Computed values

Calculations on hexagonal niobium diboride (NbB2) [P6/mmm, No. 191] (at the lattice parameters of WB2) with HSE06 yield a bulk modulus of 370 GPa.
With WC, we obtain for Si2CN4 [Aea2] (-3% biaxial strain in the (010) plane) a hole mass (harmonic mean over directions) of 2.071 m_e.
Calculations on triclinic C14H12N2O4 [P-1, No. 2] with r2SCAN+D3(BJ) yield a lowest optical phonon at the zone centre (negative if imaginary) of 45.28 cm⁻¹.
Calculations on triclinic ScGaNb2O8 [P-1, No. 2] (+3% (010) biaxial strain) with r2SCAN yield a volume of 11.5 Å³ per atom.